Relaxed structures from a DFT study of C at the Σ19 (116)[1-10] symmetric tilt grain boundary in bcc W

They can include metastable forms and reference structures, such as a clean host or a free molecule. Learned potentials proposed many of the starting structures, and made any amorphous part.

A periodic cell (CW100), relaxed in r2SCAN with the first 14 atoms held:
101
Lattice="4.4816 6.9066 0 -4.4816 6.9066 0 0 0 26.3751" pbc="T T T"
W -1.121 4.735 0.912
W -1.121 11.643 0.912
W -3.362 7.052 1.128
W 1.12 7.052 1.128
W -1.121 2.187 1.663
W -1.121 9.094 1.663
W -1.121 4.652 24.527
W -1.121 11.56 24.527
W 1.12 2.424 25.357
W 1.12 9.331 25.357
W 1.12 5.018 25.921
W -1.121 7.213 25.904
W 3.361 7.213 25.904
W 1.12 11.925 25.921
W 1.12 4.361 2.308
W 1.12 11.265 2.305
W -1.121 6.609 2.75
W 3.361 6.609 2.75
W 1.12 1.852 3.229
W 1.12 8.759 3.23
W -1.121 4.012 3.824
W -1.122 10.919 3.824
W -3.362 6.219 4.283
W 1.12 6.22 4.283
W -1.121 8.392 4.805
W 3.361 8.392 4.806
W 1.12 3.664 5.325
W 1.119 10.571 5.324
W -1.121 5.843 5.839
W 3.361 5.843 5.839
W -3.362 8.027 6.336
W 1.12 8.029 6.338
W -1.122 3.3 6.865
W -1.12 10.206 6.865
W -3.362 5.483 7.381
W 1.12 5.48 7.373
W -1.119 7.657 7.888
W 3.359 7.658 7.888
W 1.121 2.94 8.378
W 1.12 9.86 8.379
W -1.127 5.111 8.945
W -1.114 12.018 8.945
W -3.362 7.271 9.433
W 1.12 7.284 9.424
W -1.12 2.597 9.89
W -1.122 9.504 9.891
W 1.12 4.777 10.466
W 1.119 11.675 10.537
W -1.121 6.848 10.968
W 3.36 6.848 10.969
W 1.121 2.235 11.338
W 1.121 9.147 11.32
W -1.031 4.386 12.355
W -1.208 11.293 12.355
C 1.121 4.288 12.652
W -3.361 6.597 12.693
W 1.12 6.569 12.702
W -1.074 8.696 12.713
W 3.315 8.696 12.713
W 1.121 2.258 14.029
W 1.12 9.129 14.081
W -1.127 6.787 14.376
W 3.369 6.787 14.377
W 1.122 11.66 14.848
W 1.122 4.769 14.856
W -1.115 2.581 15.481
W -1.127 9.488 15.482
W -3.362 7.232 15.93
W 1.12 7.25 15.942
W -1.122 5.079 16.432
W -1.119 11.986 16.433
W 1.12 2.908 16.989
W 1.12 9.828 17.001
W -1.119 7.619 17.475
W 3.36 7.619 17.475
W -3.361 5.443 17.99
W 1.12 5.439 17.995
W -1.122 3.255 18.51
W -1.12 10.163 18.51
W -3.362 7.98 19.023
W 1.12 7.982 19.023
W -1.121 5.796 19.531
W 3.362 5.795 19.531
W 1.12 3.609 20.044
W 1.12 10.514 20.049
W -1.122 8.333 20.577
W 3.361 8.334 20.577
W -3.361 6.153 21.074
W 1.12 6.153 21.075
W -1.12 3.956 21.564
W -1.121 10.863 21.565
W 1.12 1.781 22.126
W 1.12 8.689 22.127
W -1.121 6.522 22.622
W 3.36 6.522 22.622
W 1.12 4.3 23.066
W 1.12 11.208 23.068
W -1.122 2.129 23.721
W -1.121 9.035 23.721
W -3.362 6.916 24.166
W 1.12 6.915 24.166

A periodic cell (CW100), relaxed in r2SCAN with the first 14 atoms held:
101
Lattice="4.4816 6.9066 0 -4.4816 6.9066 0 0 0 26.3751" pbc="T T T"
W -1.121 4.735 0.912
W -1.121 11.643 0.912
W -3.362 7.052 1.128
W 1.12 7.052 1.128
W -1.121 2.187 1.663
W -1.121 9.094 1.663
W -1.121 4.652 24.527
W -1.121 11.56 24.527
W 1.12 2.424 25.357
W 1.12 9.331 25.357
W 1.12 5.018 25.921
W -1.121 7.213 25.904
W 3.361 7.213 25.904
W 1.12 11.925 25.921
W 1.118 4.361 2.306
W 1.12 11.268 2.306
W -1.121 6.612 2.749
W 3.36 6.612 2.744
W 1.119 1.854 3.229
W 1.12 8.761 3.229
W -1.122 4.019 3.822
W -1.122 10.921 3.822
W -3.361 6.226 4.282
W 1.119 6.226 4.282
W -1.121 8.398 4.801
W 3.36 8.401 4.804
W 1.118 3.672 5.321
W 1.12 10.579 5.321
W -1.122 5.853 5.836
W 3.36 5.855 5.815
W -3.36 8.037 6.338
W 1.117 8.037 6.338
W -1.122 3.312 6.865
W -1.122 10.203 6.862
W -3.351 5.49 7.372
W 1.108 5.49 7.372
W -1.122 7.667 7.9
W 3.36 7.683 7.881
W 1.12 2.961 8.379
W 1.118 9.867 8.379
W -1.122 12.068 8.81
W -1.122 5.118 8.948
W -3.368 7.28 9.428
W 1.124 7.28 9.427
W -1.122 2.608 9.894
W -1.122 9.554 9.948
W 1.172 4.752 10.563
W 1.065 11.659 10.563
C -1.123 11.579 10.9
W -1.122 6.824 10.973
W 3.359 6.845 10.987
W 1.095 2.181 11.335
W 1.144 9.088 11.335
W -1.122 4.435 12.208
W -1.122 1.858 12.74
W -3.347 6.584 12.737
W 1.105 6.584 12.737
W -1.121 8.691 12.696
W -1.116 11.298 12.982
W 1.139 2.207 14.08
W 1.101 9.113 14.081
W -1.121 6.756 14.357
W 3.361 6.822 14.391
W 1.119 4.732 14.852
W 1.123 11.638 14.854
W -1.121 2.573 15.489
W -1.122 9.443 15.508
W -3.358 7.224 15.947
W 1.116 7.224 15.947
W -1.12 5.066 16.448
W -1.121 11.967 16.415
W 1.12 2.898 17.009
W 1.119 9.805 17.009
W -1.121 7.597 17.483
W 3.36 7.604 17.483
W -3.364 5.422 17.995
W 1.122 5.422 17.995
W -1.121 3.24 18.519
W -1.121 10.147 18.516
W -3.362 7.965 19.03
W 1.12 7.965 19.03
W -1.121 5.781 19.54
W 3.36 5.782 19.53
W 1.12 3.596 20.053
W 1.119 10.502 20.053
W -1.121 8.321 20.581
W 3.361 8.323 20.583
W -3.363 6.142 21.079
W 1.121 6.142 21.079
W -1.121 3.947 21.569
W -1.121 10.853 21.569
W 1.119 1.773 22.131
W 1.12 8.681 22.131
W -1.121 6.516 22.626
W 3.36 6.516 22.622
W 1.12 4.294 23.07
W 1.119 11.201 23.07
W -1.122 2.124 23.724
W -1.122 9.032 23.724
W -3.362 6.912 24.168
W 1.119 6.912 24.168

A periodic cell (CW100), relaxed in r2SCAN with the first 14 atoms held:
101
Lattice="4.4816 6.9066 0 -4.4816 6.9066 0 0 0 26.3751" pbc="T T T"
W -1.121 4.735 0.912
W -1.121 11.643 0.912
W -3.362 7.052 1.128
W 1.12 7.052 1.128
W -1.121 2.187 1.663
W -1.121 9.094 1.663
W -1.121 4.652 24.527
W -1.121 11.56 24.527
W 1.12 2.424 25.357
W 1.12 9.331 25.357
W 1.12 5.018 25.921
W -1.121 7.213 25.904
W 3.361 7.213 25.904
W 1.12 11.925 25.921
W 1.118 4.36 2.306
W 1.12 11.267 2.307
W -1.121 6.611 2.748
W 3.36 6.61 2.749
W 1.119 1.853 3.23
W 1.119 8.76 3.229
W -1.122 4.015 3.823
W -1.122 10.922 3.822
W -3.362 6.223 4.281
W 1.119 6.223 4.282
W -1.121 8.397 4.804
W 3.36 8.397 4.805
W 1.12 3.67 5.322
W 1.119 10.577 5.322
W -1.122 5.849 5.833
W 3.36 5.848 5.838
W -3.363 8.033 6.335
W 1.12 8.033 6.335
W -1.121 3.308 6.861
W -1.122 10.212 6.859
W -3.365 5.488 7.381
W 1.122 5.488 7.381
W -1.121 7.665 7.885
W 3.36 7.667 7.89
W 1.12 2.957 8.37
W 1.12 9.863 8.37
W -1.121 5.125 8.931
W -1.122 12.03 8.947
W -3.369 7.289 9.424
W 1.125 7.289 9.424
W -1.121 2.609 9.878
W -1.121 9.505 9.869
W 1.12 4.776 10.528
W 1.118 11.683 10.527
W -1.122 6.876 10.955
W 3.36 6.877 10.991
W 1.129 2.255 11.324
W 1.111 9.162 11.325
W -1.122 4.465 12.177
W -1.122 11.33 12.345
W -1.121 1.881 12.701
W -3.349 6.604 12.655
W 1.106 6.604 12.656
W -1.121 8.713 12.703
W 1.103 2.134 14.071
W 1.136 9.041 14.071
W -1.121 6.716 14.318
W 3.36 6.806 14.382
C -1.12 11.529 14.468
W 1.196 4.715 14.771
W 1.044 11.621 14.772
W -1.121 9.495 15.442
W -1.121 2.582 15.482
W -3.357 7.213 15.94
W 1.116 7.214 15.94
W -1.12 5.063 16.425
W -1.121 12.013 16.561
W 1.121 2.904 16.998
W 1.119 9.811 16.999
W -1.121 7.6 17.462
W 3.361 7.623 17.49
W -3.349 5.426 17.994
W 1.107 5.427 17.994
W -1.121 3.251 18.513
W -1.121 10.141 18.514
W -3.359 7.97 19.024
W 1.117 7.97 19.024
W -1.121 5.789 19.538
W 3.361 5.792 19.556
W 1.119 3.6 20.051
W 1.121 10.506 20.051
W -1.121 8.325 20.581
W 3.361 8.33 20.583
W -3.362 6.146 21.075
W 1.12 6.147 21.075
W -1.121 3.952 21.568
W -1.121 10.854 21.569
W 1.119 1.775 22.129
W 1.121 8.681 22.129
W -1.121 6.518 22.625
W 3.36 6.519 22.627
W 1.12 4.297 23.068
W 1.119 11.203 23.068
W -1.121 2.127 23.725
W -1.121 9.033 23.726
W -3.362 6.912 24.167
W 1.119 6.912 24.167

A periodic cell (CW100), relaxed in r2SCAN with the first 14 atoms held:
101
Lattice="4.4816 6.9066 0 -4.4816 6.9066 0 0 0 26.3751" pbc="T T T"
W -1.121 4.735 0.912
W -1.121 11.643 0.912
W -3.362 7.052 1.128
W 1.12 7.052 1.128
W -1.121 2.187 1.663
W -1.121 9.094 1.663
W -1.121 4.652 24.527
W -1.121 11.56 24.527
W 1.12 2.424 25.357
W 1.12 9.331 25.357
W 1.12 5.018 25.921
W -1.121 7.213 25.904
W 3.361 7.213 25.904
W 1.12 11.925 25.921
W 1.12 4.372 2.306
W 1.12 11.279 2.306
W -1.12 6.623 2.745
W 3.361 6.623 2.745
W 1.121 1.868 3.227
W 1.121 8.776 3.226
W -1.119 4.035 3.819
W -1.119 10.942 3.82
W -3.359 6.245 4.279
W 1.122 6.245 4.28
W -1.119 8.422 4.798
W 3.364 8.421 4.798
W 1.124 3.699 5.321
W 1.122 10.605 5.319
W -1.117 5.882 5.829
W 3.365 5.882 5.828
W -3.358 8.067 6.335
W 1.123 8.066 6.33
W -1.116 3.344 6.852
W -1.116 10.25 6.858
W -3.357 5.528 7.376
W 1.126 5.528 7.376
W -1.117 7.71 7.877
W 3.366 7.712 7.877
W 1.126 2.997 8.373
W 1.125 9.905 8.369
W -1.115 5.171 8.917
W -1.113 12.084 8.924
W -3.359 7.348 9.434
W 1.123 7.345 9.415
W -1.11 2.654 9.877
W -1.119 9.559 9.889
W 1.125 4.828 10.504
W 1.139 11.728 10.495
W -1.114 6.92 10.95
W 3.359 6.966 10.956
W 1.115 2.302 11.343
W 1.122 9.207 11.337
W -1.117 4.509 12.133
W -1.095 11.427 12.112
W -1.137 1.926 12.735
W -3.365 6.604 12.691
W 1.112 6.644 12.68
W -1.111 8.781 12.733
C -2.118 10.362 13.615
W 1.033 1.956 14.147
W 1.123 9.028 14.116
W -1.11 6.708 14.309
W 3.349 6.734 14.309
W 1.152 4.645 14.792
W 1.118 11.584 14.86
W -1.141 2.509 15.534
W -1.138 9.41 15.508
W -3.366 7.119 15.995
W 1.116 7.17 15.952
W -1.129 5.012 16.438
W -1.123 11.93 16.448
W 1.106 2.843 17.011
W 1.11 9.762 17.024
W -1.12 7.553 17.483
W 3.35 7.552 17.495
W -3.365 5.375 18.015
W 1.111 5.381 17.992
W -1.128 3.207 18.532
W -1.128 10.107 18.521
W -3.365 7.931 19.04
W 1.114 7.932 19.035
W -1.123 5.75 19.542
W 3.354 5.749 19.544
W 1.114 3.565 20.055
W 1.114 10.471 20.062
W -1.125 8.295 20.583
W 3.356 8.294 20.586
W -3.366 6.118 21.084
W 1.116 6.117 21.082
W -1.124 3.924 21.576
W -1.126 10.831 21.573
W 1.116 1.756 22.133
W 1.117 8.661 22.133
W -1.123 6.502 22.627
W 3.358 6.502 22.627
W 1.118 4.279 23.073
W 1.117 11.186 23.075
W -1.123 2.116 23.726
W -1.123 9.023 23.726
W -3.364 6.906 24.169
W 1.118 6.905 24.168

A periodic cell (CW100), relaxed in r2SCAN with the first 14 atoms held:
101
Lattice="4.4816 6.9066 0 -4.4816 6.9066 0 0 0 26.3751" pbc="T T T"
W -1.121 4.735 0.912
W -1.121 11.643 0.912
W -3.362 7.052 1.128
W 1.12 7.052 1.128
W -1.121 2.187 1.663
W -1.121 9.094 1.663
W -1.121 4.652 24.527
W -1.121 11.56 24.527
W 1.12 2.424 25.357
W 1.12 9.331 25.357
W 1.12 5.018 25.921
W -1.121 7.213 25.904
W 3.361 7.213 25.904
W 1.12 11.925 25.921
W 1.119 4.402 2.313
W 1.119 11.307 2.313
W -1.122 6.651 2.745
W 3.36 6.651 2.744
W 1.12 1.905 3.226
W 1.12 8.812 3.225
W -1.121 4.085 3.824
W -1.122 10.991 3.824
W -3.362 6.299 4.283
W 1.12 6.3 4.288
W -1.121 8.484 4.801
W 3.36 8.484 4.801
W 1.119 3.768 5.329
W 1.119 10.675 5.328
W -1.12 5.96 5.834
W 3.359 5.96 5.834
W -3.362 8.152 6.337
W 1.12 8.153 6.333
W -1.121 3.435 6.861
W -1.122 10.342 6.861
W -3.362 5.627 7.379
W 1.119 5.627 7.388
W -1.122 7.817 7.886
W 3.36 7.817 7.886
W 1.119 3.105 8.393
W 1.119 10.011 8.387
W -1.12 5.295 8.926
W 3.358 5.295 8.926
W -3.363 7.477 9.433
W 1.119 7.483 9.428
W -1.12 2.788 9.899
W -1.123 9.695 9.9
W 1.119 4.97 10.518
W 1.118 11.876 10.482
W -1.126 7.131 10.971
W 3.364 7.131 10.971
W 1.12 2.454 11.396
W 1.12 9.386 11.402
W -1.124 4.672 12.078
W -1.122 11.579 12.079
W 1.119 6.796 12.549
W -3.363 6.71 12.584
W -1.096 2.145 12.817
W -1.148 9.053 12.817
W 1.116 4.404 13.952
W 1.119 1.814 14.217
W -1.131 6.627 14.188
W 3.369 6.626 14.188
W 1.119 8.839 14.161
W 1.12 11.423 14.736
W -1.149 2.294 15.564
W -1.094 9.201 15.564
W 1.12 6.955 15.932
C 1.121 4.786 16.022
W -3.362 6.922 15.967
W -1.068 4.868 16.363
W -1.173 11.775 16.363
W 1.12 2.78 16.951
W 1.12 9.649 17.015
W -1.115 7.423 17.487
W 3.354 7.423 17.487
W -3.361 5.26 17.981
W 1.12 5.313 18.108
W -1.119 3.118 18.526
W -1.124 10.025 18.526
W -3.361 7.838 19.017
W 1.12 7.853 19.035
W -1.132 5.665 19.547
W 3.371 5.665 19.547
W 1.12 3.477 20.052
W 1.12 10.398 20.052
W -1.123 8.229 20.576
W 3.363 8.229 20.576
W -3.362 6.055 21.076
W 1.12 6.06 21.096
W -1.122 3.869 21.579
W -1.119 10.776 21.579
W -3.362 8.616 22.13
W 1.12 8.618 22.128
W -1.122 6.465 22.621
W 3.362 6.465 22.621
W 1.12 4.242 23.075
W 1.12 11.151 23.077
W -1.121 2.093 23.726
W -1.121 9 23.726
W -3.362 6.889 24.163
W 1.12 6.89 24.168

A periodic cell (CW100), relaxed in r2SCAN with the first 14 atoms held:
101
Lattice="4.4816 6.9066 0 -4.4816 6.9066 0 0 0 26.3751" pbc="T T T"
W -1.121 4.735 0.912
W -1.121 11.643 0.912
W -3.362 7.052 1.128
W 1.12 7.052 1.128
W -1.121 2.187 1.663
W -1.121 9.094 1.663
W -1.121 4.652 24.527
W -1.121 11.56 24.527
W 1.12 2.424 25.357
W 1.12 9.331 25.357
W 1.12 5.018 25.921
W -1.121 7.213 25.904
W 3.361 7.213 25.904
W 1.12 11.925 25.921
W 1.119 4.353 2.302
W 1.119 11.258 2.301
W -1.121 6.603 2.748
W 3.36 6.603 2.745
W 1.12 1.845 3.226
W 1.119 8.75 3.226
W -1.12 4.001 3.817
W -1.123 10.909 3.818
W -3.36 6.209 4.274
W 1.118 6.206 4.279
W -1.121 8.38 4.8
W 3.36 8.378 4.801
W 1.118 3.65 5.318
W 1.12 10.557 5.311
W -1.119 5.828 5.831
W 3.357 5.827 5.824
W -3.362 8.011 6.324
W 1.119 8.013 6.33
W -1.123 3.285 6.853
W -1.123 10.183 6.853
W -3.359 5.457 7.356
W 1.117 5.462 7.379
W -1.115 7.634 7.88
W 3.357 7.633 7.878
W 1.11 2.92 8.365
W 1.121 9.837 8.353
W -1.12 5.089 8.94
W -1.114 12.013 8.9
W -3.37 7.219 9.382
W 1.131 7.252 9.425
W -1.143 2.562 9.859
W -1.133 9.488 9.868
W 1.123 11.655 10.51
W 1.155 4.698 10.569
W -1.112 6.832 10.981
W 3.351 6.788 11.035
W 1.011 2.043 11.275
W 1.137 9.117 11.301
C -2.018 10.413 11.672
W -1.133 4.445 12.205
W -1.149 1.88 12.721
W -3.369 6.597 12.697
W 1.098 6.631 12.698
W -1.148 8.791 12.65
W -1.077 11.392 13.276
W 1.112 2.243 14.084
W 1.095 9.143 14.07
W -1.119 6.802 14.342
W 3.351 6.899 14.431
W 1.115 4.777 14.872
W 1.142 11.682 14.874
W -1.12 2.611 15.501
W -1.127 9.487 15.493
W -3.354 7.274 15.943
W 1.104 7.27 15.957
W -1.117 12.014 16.445
W -1.12 5.106 16.456
W 1.12 2.933 17.014
W 1.119 9.837 17.011
W -1.124 7.637 17.491
W 3.359 7.642 17.498
W -3.362 5.455 17.998
W 1.119 5.457 18
W -1.122 3.271 18.53
W -1.122 10.18 18.52
W -3.362 7.994 19.033
W 1.117 7.994 19.035
W -1.122 5.81 19.545
W 3.36 5.81 19.544
W 1.119 3.621 20.056
W 1.118 10.527 20.055
W -1.122 8.345 20.588
W 3.36 8.346 20.591
W -3.364 6.163 21.083
W 1.121 6.163 21.082
W -1.122 3.966 21.573
W -1.121 10.871 21.572
W 1.118 1.789 22.133
W 1.119 8.695 22.134
W -1.122 6.528 22.63
W 3.359 6.529 22.627
W 1.12 4.305 23.07
W 1.119 11.212 23.07
W -1.122 2.131 23.728
W -1.123 9.038 23.728
W -3.362 6.917 24.17
W 1.118 6.917 24.17

A periodic cell (CW99), relaxed in r2SCAN with the first 14 atoms held:
100
Lattice="4.4816 6.9066 0 -4.4816 6.9066 0 0 0 26.3751" pbc="T T T"
W -1.121 4.735 0.912
W -1.121 11.643 0.912
W -3.362 7.052 1.128
W 1.12 7.052 1.128
W -1.121 2.187 1.663
W -1.121 9.094 1.663
W -1.121 4.652 24.527
W -1.121 11.56 24.527
W 1.12 2.424 25.357
W 1.12 9.331 25.357
W 1.12 5.018 25.921
W -1.121 7.213 25.904
W 3.361 7.213 25.904
W 1.12 11.925 25.921
W 1.118 4.37 2.32
W 1.12 11.279 2.321
W -1.121 6.62 2.766
W 3.36 6.618 2.76
W 1.119 1.864 3.247
W 1.12 8.771 3.246
W -1.121 4.033 3.846
W -1.122 10.934 3.845
W -3.36 6.241 4.306
W 1.118 6.24 4.306
W -1.121 8.416 4.83
W 3.36 8.417 4.831
W 1.116 3.692 5.352
W 1.122 10.599 5.352
W -1.122 5.875 5.875
W 3.36 5.875 5.855
W -3.361 8.062 6.374
W 1.117 8.062 6.374
W -1.122 3.34 6.908
W -1.122 10.227 6.907
W -3.35 5.521 7.421
W 1.107 5.52 7.421
W -1.122 7.701 7.947
W 3.36 7.71 7.926
W 1.118 2.988 8.424
W 1.12 9.895 8.425
W -1.122 12.08 8.868
W -1.122 5.178 9.026
W -3.361 7.313 9.483
W 1.115 7.313 9.483
W -1.123 2.654 9.94
W -1.123 9.559 10.027
W 1.15 4.792 10.601
W 1.086 11.698 10.602
W 3.359 6.859 11.02
C -1.124 11.566 10.961
W -1.122 6.984 11.151
W 1.109 2.22 11.397
W 1.129 9.127 11.399
W -1.12 4.515 12.221
W -3.346 6.627 12.721
W 1.106 6.627 12.722
W -1.121 1.874 12.76
W -1.111 11.162 13.005
W 1.218 2.129 13.991
W 1.025 9.035 13.994
W -1.12 6.801 14.277
W 3.362 6.765 14.343
W 1.121 4.676 14.782
W 1.122 11.581 14.784
W -1.119 2.541 15.443
W -1.12 9.385 15.405
W -3.351 7.181 15.895
W 1.112 7.182 15.896
W -1.119 5.047 16.371
W -1.12 11.928 16.367
W 1.119 2.868 16.947
W 1.123 9.775 16.948
W -1.12 7.576 17.448
W 3.361 7.572 17.434
W -3.36 5.398 17.942
W 1.12 5.398 17.942
W -1.12 3.218 18.476
W -1.12 10.123 18.463
W -3.363 7.944 18.988
W 1.122 7.944 18.988
W -1.12 5.76 19.494
W 3.361 5.762 19.494
W 1.12 3.576 20.014
W 1.121 10.483 20.014
W -1.12 8.305 20.55
W 3.362 8.306 20.546
W -3.363 6.125 21.047
W 1.122 6.125 21.047
W -1.121 3.934 21.544
W -1.12 10.839 21.544
W 1.119 1.763 22.104
W 1.121 8.67 22.104
W -1.121 6.506 22.602
W 3.361 6.505 22.601
W 1.121 4.287 23.053
W 1.12 11.194 23.053
W -1.121 2.12 23.704
W -1.121 9.028 23.706
W -3.362 6.908 24.152
W 1.12 6.908 24.152

A periodic cell (W100), relaxed in r2SCAN with the first 14 atoms held:
100
Lattice="4.4816 6.9066 0 -4.4816 6.9066 0 0 0 26.3751" pbc="T T T"
W -1.121 4.735 0.912
W -1.121 11.643 0.912
W -3.362 7.052 1.128
W 1.12 7.052 1.128
W -1.121 2.187 1.663
W -1.121 9.094 1.663
W -1.121 4.652 24.527
W -1.121 11.56 24.527
W 1.12 2.424 25.357
W 1.12 9.331 25.357
W 1.12 5.018 25.921
W -1.121 7.213 25.904
W 3.361 7.213 25.904
W 1.12 11.925 25.921
W 1.119 4.362 2.308
W 1.12 11.268 2.308
W -1.121 6.611 2.754
W 3.36 6.611 2.751
W 1.121 1.854 3.231
W 1.118 8.761 3.231
W -1.122 4.015 3.826
W -1.122 10.923 3.826
W -3.36 6.223 4.285
W 1.117 6.223 4.285
W -1.121 8.397 4.809
W 3.36 8.395 4.811
W 1.119 3.671 5.325
W 1.119 10.578 5.325
W -1.122 5.848 5.845
W 3.36 5.847 5.841
W -3.363 8.033 6.34
W 1.12 8.033 6.34
W -1.122 3.305 6.869
W -1.122 10.21 6.864
W -3.363 5.486 7.382
W 1.12 5.486 7.382
W -1.122 7.664 7.897
W 3.36 7.66 7.9
W 1.12 2.954 8.372
W 1.119 9.86 8.372
W -1.122 12.029 8.94
W -1.122 5.116 8.954
W -3.372 7.279 9.433
W 1.128 7.279 9.434
W -1.122 2.591 9.885
W -1.122 9.53 9.893
W 1.118 4.778 10.53
W 1.117 11.684 10.53
W 3.36 6.819 11.04
W -1.123 6.869 10.978
W 1.111 2.242 11.31
W 1.13 9.149 11.31
W -1.121 4.461 12.206
W -1.121 1.88 12.717
W -3.364 6.607 12.677
W 1.123 6.606 12.677
W -1.121 8.775 12.659
W -1.119 11.354 13.163
W 1.132 2.208 14.064
W 1.108 9.115 14.064
W -1.12 6.789 14.327
W 3.361 6.847 14.387
W 1.122 4.743 14.829
W 1.12 11.649 14.83
W -1.121 2.584 15.486
W -1.121 9.457 15.493
W -3.352 7.235 15.932
W 1.111 7.235 15.932
W -1.12 5.08 16.43
W -1.121 11.981 16.413
W 1.12 2.906 16.997
W 1.12 9.812 16.998
W -1.121 7.61 17.475
W 3.361 7.614 17.478
W -3.361 5.431 17.979
W 1.119 5.431 17.979
W -1.121 3.25 18.513
W -1.121 10.159 18.508
W -3.361 7.972 19.02
W 1.119 7.973 19.02
W -1.121 5.79 19.532
W 3.361 5.79 19.528
W 1.12 3.603 20.044
W 1.119 10.51 20.044
W -1.121 8.329 20.576
W 3.361 8.331 20.578
W -3.364 6.148 21.071
W 1.122 6.148 21.071
W -1.121 3.953 21.564
W -1.121 10.859 21.564
W 1.119 1.778 22.124
W 1.121 8.685 22.125
W -1.121 6.519 22.622
W 3.36 6.519 22.619
W 1.12 4.298 23.065
W 1.119 11.205 23.065
W -1.122 2.127 23.722
W -1.122 9.034 23.722
W -3.362 6.913 24.164
W 1.119 6.913 24.164

A slab (CW100), relaxed in r2SCAN with the first 14 atoms held:
101
Lattice="4.4816 6.9066 0 -4.4816 6.9066 0 0 0 38.1" pbc="T T F"
W -1.12 4.645 16.934
W -1.12 11.553 16.934
W 1.121 2.416 17.765
W 1.121 9.322 17.765
W 1.121 5.009 18.332
W -1.12 7.203 18.313
W 3.362 7.202 18.313
W 1.121 11.916 18.332
W -1.12 4.734 19.692
W -1.12 11.641 19.692
W -3.361 7.05 19.906
W 1.121 7.05 19.906
W -1.12 2.185 20.44
W -1.12 9.092 20.44
W 1.121 1.999 6.497
W 1.121 8.905 6.497
W -1.12 7.116 6.908
W 3.362 7.116 6.908
W 1.121 4.575 7.412
W 1.121 11.482 7.412
W -1.12 2.519 7.84
W -1.12 9.426 7.839
W -3.361 7.198 8.334
W 1.121 7.199 8.334
W -1.12 5.053 8.821
W -1.12 11.96 8.822
W 1.121 2.879 9.388
W 1.121 9.786 9.388
W -1.12 7.6 9.909
W 3.362 7.6 9.909
W -3.361 5.412 10.434
W 1.121 5.412 10.434
W -1.12 3.235 10.912
W -1.12 10.142 10.912
W -3.361 7.949 11.43
W 1.121 7.949 11.43
W -1.12 5.771 11.943
W 3.362 5.771 11.944
W 1.121 3.584 12.45
W 1.121 10.49 12.45
W -1.12 8.314 12.995
W 3.362 8.314 12.995
W -3.36 6.132 13.49
W 1.121 6.132 13.49
W -1.12 3.934 13.97
W -1.12 10.841 13.97
W 1.121 1.765 14.534
W 1.121 8.671 14.534
W -1.12 6.504 15.028
W 3.362 6.504 15.027
W 1.121 4.282 15.475
W 1.121 11.189 15.475
W -1.12 2.116 16.132
W -1.12 9.023 16.132
W -3.361 6.905 16.576
W 1.121 6.905 16.576
W 1.12 4.362 21.093
W 1.122 11.268 21.093
W -1.12 6.616 21.524
W 3.362 6.616 21.528
W 1.121 1.857 22.013
W 1.121 8.764 22.013
W -1.12 4.018 22.606
W -1.12 10.925 22.602
W -3.362 6.227 23.066
W 1.122 6.228 23.066
W -1.12 8.405 23.586
W 3.362 8.408 23.579
W 1.12 3.677 24.116
W 1.122 10.584 24.116
W -1.12 5.866 24.604
W 3.362 5.863 24.609
W -3.359 8.05 25.115
W 1.12 8.05 25.115
W -1.12 10.224 25.643
W -1.12 3.321 25.653
W -3.357 5.5 26.161
W 1.118 5.5 26.161
W -1.12 7.683 26.676
W 3.362 7.688 26.654
W 1.127 2.961 27.195
W 1.115 9.868 27.195
W -1.12 5.144 27.669
W -1.12 12.029 27.676
W -3.334 7.333 28.191
W 1.094 7.333 28.191
W -1.12 2.647 28.717
W -1.12 9.509 28.716
W 1.129 4.777 29.289
W 1.113 11.684 29.289
W 3.362 6.992 29.617
W -1.12 6.938 29.795
W 1.149 2.215 30.297
W 1.093 9.122 30.297
W -1.12 4.35 30.703
W -1.12 11.351 30.813
W -3.547 6.654 31.196
W 1.308 6.654 31.196
W 3.362 8.627 31.594
W -1.12 8.678 31.625
C 3.362 6.41 31.774
